DFT results

Task: estimate the r2SCAN with HSE06 band edges result for the CdS(0001̄)–C₄₉-TiSi₂ interface (remark: this method failed a lab check: a barrier's change between two contacts on one III–V crystal; this method failed a lab check: a barrier's change between two nitrides or other such compounds on Si or Ge).
Answer: E_c − E_F at the interface 0.462 eV and E_F − E_v at the interface 1.70 eV

Q: What does r2SCAN with HSE06 band edges give for the Si(001)–NiGe interface?
A: The E_c − E_F at the interface is 0.560 eV and the E_F − E_v at the interface is 0.559 eV.

Q: What does r2SCAN+rVV10 with HSE06 band edges give for a P6₃/mcm Nb₅N₆(0001)/P6₃/mmc LiO(0001) stack (remark: this method failed a lab check: a barrier's change between two metals on one substrate)?
A: The E_c − E_F at the interface is 3.25 eV and the E_F − E_v at the interface is 1.11 eV.

Q: What does r2SCAN+rVV10 with HSE06 band edges give for Fm-3m Al(100) on Pm-3m SrMnO3(100) (remark: this method failed a lab check: a barrier's change between two metals on one substrate)?
A: The E_c − E_F at the interface is 0.00900 eV and the E_F − E_v at the interface is 1.94 eV.